DFT results

DD-r²SCANH run on MgZn3Se2STe (space group Pm) finished: calculated band gap = 2.6 eV
vdW-DF2 run on Au4Nb (space group I4/m, #87) finished: calculated band gap = 0.0 eV
TASK run on Cd3MgTe4 (space group Pmm2, #25), +2.4% [001]/[010] shear strain finished: calculated band gap = 2.4 eV
SOGGA run on CdSe2Te2Zn3 (space group Pm, #6), -3.6% (010) biaxial strain, out-of-plane dimension fixed finished: calculated band gap = 0.7 eV
vdW-DF3-opt1 run on SrHfO3 (space group R-3c), on the lattice of SrTiO3 finished: calculated band gap = 4.5 eV; vs experimental value: unstrained SrHfO3 (cubic perovskite, Pm-3m): band gap = 6.1 eV
r²SCAN+SOC run on MoNb (space group C2/m, #12) finished: calculated band gap = 0.0 eV
HSE06 hybrid DFT run on rhombohedral aluminium carbide, +2% (10-10) biaxial strain, out-of-plane dimension fixed finished: calculated band gap = 2.0 eV; vs experimental value: unstrained Al4C3 (R-3m): band gap = 2.0 eV (approximate value)
PBE0 run on zinc-blende SiGe (space group F-43m), +2.25% uniaxial strain along [110], other dimensions held finished: calculated band gap = 1.6 eV; vs experimental value: Si0.5Ge0.5 (alloy, amorphous): optical gap = 1.43 eV (film, hydrogenated a-Si,Ge:H, about 50 at.% Ge, magnetron sputtered, Tauc plot)
DD-r²SCANH run on C3Ge2Ti (space group P63mc, #186) finished: calculated band gap = 1.6 eV
vdW-DF-C09 run on Se6SnTaTi (space group P3m1, #156), (10-10) in-plane biaxial strain of -2% finished: calculated band gap = 0.0 eV
HSE06 hybrid DFT run on BeMgP4Si2 (space group I-4, #82) finished: calculated band gap = 2.0 eV
HSE06 hybrid DFT run on Ag3VTe4 (space group P-43m) finished: calculated band gap = 1.3 eV